Simulation summary

| Crystal | Case | Theory | Remark | E_form,min + E_mig (long-range), charge +1 [eV] |
|---|---|---|---|---|
| H_i in a melt-quenched a-InGaZnO4 model, dT/dt = -3 K/ps during the quench | N = 168 atoms, sample 3, EF − E_CBM = 0, with respect to ½H2 | DD-PBE0 | a learned potential made the glass; the activation energy is too high, to judge by measurements | 0.68 |